Task: estimate the DFT (PBE) result for the (11-20) surface plane of barium disilicide (BaSi2) [No. 191] (thickness t = 10.2 Å).
Answer: work function 2.73 eV

Task: estimate the DFT (PBE) result for Fe substituting for Mo (next to 3 S, 2 Se and 1 Te) in a sheet of Mo2S2SeTe (25% Fe) (remark: doubtful).
Answer: work function 4.31 eV